monoclinic TiSi7C8 [Cm, No. 8], P_C (site 6 of 8), sublattice concentration 1/16 / r²SCAN+rVV10 / total magnetic moment per cell: 0.935 μB / maximum atom-resolved spin moment: 0.319 μB
tetragonal CsAgCl2, Cu_i^{0}, 32-atom simulation cell / PBEsol (remark: doubtful) / total magnetic moment per cell: 0.474 μB / maximum atom-resolved spin moment: 0.023 μB
monoclinic YScAlInN4 [Cm, No. 8], C_N (next to 2 Al, 1 In, 1 Sc and 2 Y), sublattice concentration 1/16 / r2SCAN / total magnetic moment per cell: 0.999 μB / maximum atom-resolved spin moment: 0.299 μB
tetragonal SrTaNO2 [I4cm, No. 108], v_N^{0}, 40-atom simulation cell / r2SCAN (remark: doubtful) / total magnetic moment per cell: 1.099 μB
cubic copper nitride [Pm-3m, No. 221], Si_N, 11.1% Si-doped / TM (remark: doubtful: the moment doesn't fit the electron count, so bands are partly filled on this k-mesh) / total magnetic moment per cell: 0.574 μB / maximum atom-resolved spin moment: 0.070 μB
monoclinic Pb7S3SeTe3 [Cm, No. 8], Pb_S^{0} (site 3 of 3), 42-atom simulation cell / LDA (remark: doubtful: the moment doesn't fit the electron count, so bands are partly filled on this k-mesh) / total magnetic moment per cell: 0.850 μB / maximum atom-resolved spin moment: 0.200 μB
monoclinic PtTeCl2 [P21/m, No. 11], Sb_Pt, sublattice concentration 1/8 / rVV10 / total magnetic moment per cell: 1 μB / maximum atom-resolved spin moment: 0.181 μB
monoclinic strontium stannate [P21/m, No. 11], P_O (site 2 of 3), sublattice concentration 1/18 / r²SCAN+D3(BJ)-ATM / total magnetic moment per cell: 1 μB / maximum atom-resolved spin moment: 0.493 μB
monoclinic Ge2VF8 [C2/m, No. 12], Va_F^{0} (next to 1 Ge), 33-atom simulation cell / r²SCAN+D3(BJ)-ATM / total magnetic moment per cell: 4 μB / maximum atom-resolved spin moment: 1.240 μB
rhombohedral BiAlO3 [R3c, No. 161], Au_Al, sublattice concentration 1/8 / PBEsol / total magnetic moment per cell: 2 μB / maximum atom-resolved spin moment: 0.850 μB
triclinic Mg2CdSn3O6 [P1, No. 1], N_O (site 2 of 3), sublattice concentration 1/12 / r²SCAN+rVV10 / total magnetic moment per cell: 1 μB / maximum atom-resolved spin moment: 0.302 μB
Ba2LaNbO6 [P21/c], neutral Nb-on-La antisite, 40-atom cell / PBEsol (remark: doubtful: the moment doesn't fit the electron count, so bands are partly filled on this k-mesh) / total magnetic moment per cell: 0.806 μB / maximum atom-resolved spin moment: 0.255 μB
monoclinic barium metavanadate [C2/m, No. 12], Va_O^{0} (site 3 of 3), 27-atom simulation cell / PBEsol / total magnetic moment per cell: 2 μB / maximum atom-resolved spin moment: 0.885 μB
rhombohedral RaMoF6 [R-3m, No. 166], Cl_F, sublattice concentration 1/18 / HSE06 / total magnetic moment per cell: 6 μB / maximum atom-resolved spin moment: 1.255 μB
orthorhombic InAlPSb [Pmm2, No. 25], v_In^{0} (site 1 of 3), 24-atom simulation cell / r²SCAN+rVV10 (remark: doubtful) / total magnetic moment per cell: 0.111 μB / maximum atom-resolved spin moment: 0.016 μB
rhombohedral Ba2AuO2Br [R-3m, No. 166], Te_Br, sublattice concentration 1/4 / r2SCAN / total magnetic moment per cell: 1 μB / maximum atom-resolved spin moment: 0.378 μB
monoclinic Sr2RuZnO6 [C2/m, No. 12], Na_Sr, sublattice concentration 1/8 / HSE06 / total magnetic moment per cell: 7 μB / maximum atom-resolved spin moment: 1.157 μB
Th2S2SeH2, As_Se in a sheet, sublattice concentration 1/4 / PBEsol / total magnetic moment per cell: 1 μB / maximum atom-resolved spin moment: 0.270 μB
open-framework silicon (Si24) [Cmcm, No. 63], Ag_Si (site 2 of 3), sublattice concentration 1/36 / SCC-DFTB (tight binding) (remark: doubtful: the moment doesn't fit the electron count, so bands are partly filled on this k-mesh) / total magnetic moment per cell: 0.539 μB / maximum atom-resolved spin moment: 0.137 μB
HgTe [P3221], Mn substituting for Hg, 1 in 12 / LDA+U / total magnetic moment per cell: 5.001 μB / maximum atom-resolved spin moment: 4.510 μB
brownmillerite-type dicalcium aluminate, Ge_Al (4-fold site), sublattice concentration 1/8 / r²SCAN+D3(BJ)-ATM / total magnetic moment per cell: 1 μB / maximum atom-resolved spin moment: 0.174 μB
post-perovskite MgGeO3 [Cmcm], Ti substituting for Mg, 1 in 6 / r²SCAN+D3(BJ)-ATM (remark: doubtful: the moment doesn't fit the electron count, so bands are partly filled on this k-mesh) / total magnetic moment per cell: 1.737 μB / maximum atom-resolved spin moment: 1.244 μB
inverse spinel magnesium orthotitanate [Imma, No. 74], N_O (next to 3 Mg and 1 Ti), sublattice concentration 1/16 / B3LYP / total magnetic moment per cell: 1 μB / maximum atom-resolved spin moment: 0.578 μB
trigonal K2CuIrH6 [P-3m1, No. 164], v_Cu^{0}, 60-atom simulation cell / PBEsol / total magnetic moment per cell: 1 μB / maximum atom-resolved spin moment: 0.254 μB
zinc-blende ZnSe [F-43m], Ru substituting for Zn, 1 in 16 / HSE06 (remark: doubtful: a missing or small moment may come from starting with too little spin, or none) / total magnetic moment per cell: 2 μB / maximum atom-resolved spin moment: 1.639 μB
monoclinic NbMoS3Se [Cm, No. 8], P_Se (next to 3 Mo), sublattice concentration 1/6 / HSE12 / total magnetic moment per cell: 3 μB / maximum atom-resolved spin moment: 0.427 μB
orthorhombic CsMgAgS2 [Cmme, No. 67], S_Ag^{0}, 30-atom simulation cell / PBEsol (remark: doubtful: the moment doesn't fit the electron count, so bands are partly filled on this k-mesh) / total magnetic moment per cell: 0.667 μB / maximum atom-resolved spin moment: 0.202 μB
monoclinic PtGeS2Se [C2/m, No. 12], P_S (2-fold site), 12.5% P-doped / Hartree-Fock / total magnetic moment per cell: 1 μB / maximum atom-resolved spin moment: 0.421 μB
orthorhombic Zn2InPN4 [Pmn21, No. 31], Fe_Zn, sublattice concentration 1/8 / GAM / total magnetic moment per cell: 4.031 μB / maximum atom-resolved spin moment: 3.433 μB
rhombohedral InGa4Al2As7 [R3m, No. 160], v_As^{0} (site 2 of 7), 42-atom simulation cell / r²SCAN+D3(BJ) / total magnetic moment per cell: 1 μB / maximum atom-resolved spin moment: 0.138 μB
monoclinic sodium yttrium oxide [C2/c, No. 15], v_Na^{0} (site 2 of 2), 32-atom simulation cell / SOGGA / total magnetic moment per cell: 0.997 μB / maximum atom-resolved spin moment: 0.155 μB
tetragonal Cu2Te2O5Cl2 [P-4, No. 81], Br_Cl, sublattice concentration 1/8 / r2SCAN (remark: not the ground state) / total magnetic moment per cell: 8 μB / maximum atom-resolved spin moment: 0.659 μB